Computed values

Crystal, Space group, Method, Result
Cu₂Co₂Ca₃P₄, "P3̄m1, No. 164", r2SCAN, average Bader charge of Ca 1.42 e; average Bader charge of Co 0.21 e; average Bader charge of Cu -0.13 e; average Bader charge of P -1.10 e
CuHf₆Sb₂, "P6̄2m, No. 189", r2SCAN, volume per atom 21 Å³/atom
Pt₃NaB, "P6/mmm, No. 191", r2SCAN, L* value 82; CIE a* 1; b* coordinate in CIELAB colour space 1; chroma in the CIE L*a*b* colour space 1
MnSbPoO6, Cc, r²SCAN+U, N_v at 300 K 2e+20 per cm³; splitting between the top valence band and the next same-spin band 0.08 eV; energy distance to the opposite-spin VBM 0.80 eV
Pd₂LaGe₂, "I4/mmm, No. 139", r2SCAN, width of the hyperbolic frequency range 0.00 eV; ⟨ε_2^inter⟩ (800–2500 nm) 22
RhCo₅, "C2/m, No. 12", r2SCAN, average Bader charge of Co 0.11 e; average Bader charge of Rh -0.53 e
Al₂Zn₇, "P3̄1m, No. 162", r2SCAN, L* value 92; CIE a* 6; b* coordinate in CIELAB colour space 3; chroma in the CIE L*a*b* colour space 6
GaTlNa₂F₆, "R3, No. 146", r2SCAN, distance to the convex hull 60 meV/atom; E_coh 4.00 eV/atom; crystallographic density D_x 4.86 g cm⁻³; DFT+SOC formation energy -2.743 eV/atom
K₃TbGe₃O₁₀H₂, "Pnma, No. 62", r2SCAN, average Bader charge of K 0.88 e; average Bader charge of Tb 2.27 e; average Bader charge of Ge 2.43 e; average Bader charge of O -1.35 e; average Bader charge of H 0.62 e
CaMg4Pd5, P4/mmm, r2SCAN, imaginary part of the dielectric constant due to interband transitions at 0.5 eV 61; imaginary part of the dielectric constant due to interband transitions at 0.75 eV 33; imaginary part of the dielectric constant due to interband transitions at 1 eV 27; imaginary part of the dielectric constant due to interband transitions at 1.25 eV 14; imaginary part of the dielectric constant due to interband transitions at 1.5 eV 9.4; imaginary part of the dielectric constant due to interband transitions at 2 eV 9.3
La₄CAs, "C2/c, No. 15", r2SCAN, C-site V_zz -0.56 ×10²¹ V/m²; carbon electric field gradient (EFG) asymmetry parameter 0.60; As-site V_zz -2.89 ×10²¹ V/m²; arsenic electric field gradient (EFG) asymmetry parameter 0.87; absolute value of the nuclear quadrupole coupling constant of arsenic 21.7 MHz; max. NQR freq. (As) 12.1 MHz
CrW₂V₃, "Cmmm, No. 65", r2SCAN, DOS at the Fermi level 0.78 per eV per atom
LiTl2LuBr6, P21/c, r²SCAN+rVV10, Li-site V_zz -0.009 ×10²¹ V/m²; lithium electric field gradient (EFG) asymmetry parameter 0.25; absolute value of the nuclear quadrupole coupling constant of lithium 0.0086 MHz; max. NQR freq. (Li) 0.0043 MHz; Tl-site V_zz -3.72 ×10²¹ V/m²; thallium electric field gradient (EFG) asymmetry parameter 0.63
In₃PtIr₂Mg₃, "P6̄2m, No. 189", r2SCAN, electronic density of states N(E_F) with SO coupling 0.43 per eV per atom
H₂ICl₂, "C2/c, No. 15", r²SCAN+rVV10, H-site V_zz 2.20 ×10²¹ V/m²; hydrogen electric field gradient (EFG) asymmetry parameter 0.02; absolute value of the nuclear quadrupole coupling constant of hydrogen 0.152 MHz; max. NQR freq. (H) 0.115 MHz; I-site V_zz 114 ×10²¹ V/m²; iodine electric field gradient (EFG) asymmetry parameter 0.36
VAs₂O₇, "P2₁, No. 4", HSE06, calculated bandgap 3.1 eV